First-principles data

Crystal  Functional  Height h of Pt above the top atoms of the bare surface [angstrom]  Pt displacement from the ideal lattice site [angstrom]  Nearest Pt–Si separation [angstrom]  q_Bader(Pt) [e]  Largest host-lattice atomic displacement u_max [angstrom]
Pt substituting for one Mo atom at a depth of 1.2 Å in Si-terminated hexagonal MoSi2(10-11)  rev-vdW-DF2  -1.35  0.21  2.47  -1.19  1.06